WN (Pm3̄m), Bi_W / r2SCAN meta-GGA / Bader charge on Bi: 1.11 e / atomic magnetic moment of bismuth: 0 μ_B / trace of the relaxation volume tensor: 10.1 Å3 / closest Bi-N contact: 2.26 Å / closest Bi-W contact: 2.94 Å